First-principles data

- W2RhAl3 (R-3m): SevenNet-0 (machine-learned potential) shear modulus (Hill average) 76.66 GPa, Young's modulus (Hill average) 204.2 GPa, elastic constant C11 291.3 GPa, elastic constant C12 151.7 GPa, elastic constant C13 145.8 GPa, elastic constant C33 363.7 GPa
- Ba2CoNbO6 (Fm-3m, cubic): PET-OMAD-S (machine-learned potential) volume 12.3 Å³/atom
- Rb2SrCdSb2 (P-4m2, tetragonal), at the lattice parameters of Rb2SrCdAs2: DFT-HSE06 calculated smallest direct gap 1.571 eV
- AgSnBi2Te4 (P2/m): DFT (LDA) density of states within about 0.2 eV of the Fermi level 0.602 states/eV per atom